DFT results

r2SCAN run on InGa2P3 (Cmc21), -1.2% biaxial strain in the (100) plane finished: longest center-to-vertex distance in the P coordination polyhedron = 2.536 Å, ε⊥ (normal to the (100) plane) = 0.757 %
r2SCAN run on Ga₂BP₃ (Cmc2₁) finished: longest center-to-vertex distance in the P coordination polyhedron = 2.053 Å
r2SCAN run on AlB₃P₄ (Cm), (010)-plane biaxial strain: -0.8% finished: longest center-to-vertex distance in the P coordination polyhedron = 2.284 Å, ε⊥ (normal to the (010) plane) = 0.273 %
r2SCAN run on ordered In₀.₆Ga₀.₂Al₀.₂P (Cm), under an applied pressure of 6 GPa finished: longest center-to-vertex distance in the P coordination polyhedron = 2.508 Å, volume change = -6.605 %